First-principles data

YInGa4Al2N8 (Pm, monoclinic), +1.2% uniaxial strain along [100]
functional: PET-MAD-S 1.6 (machine-learned potential)
strain-induced change in total energy: 1.218 meV atom⁻¹
σ_uniaxial (tensile > 0): 2.675 GPa

zinc indium telluride (I-4, tetragonal), +1% biaxial strain in the (001) plane, other dimensions held
functional: HSE06@PBE
calculated smallest direct gap: 1.638 eV
expt.: unstrained ZnIn2Te4 (I-4): smallest direct gap = 1.87 eV (reflectivity)

SrFe2P4O14 (P-1), -3% biaxial strain in the (001) plane
functional: vdW-DF-cx
remark: not the ground state
magnetization M: 0.5 μB/atom

ordered MgS0.625Se0.375 (P3m1, trigonal)
functional: PET-OMat-S (machine-learned potential)
ΔH_f: -1.3 eV/atom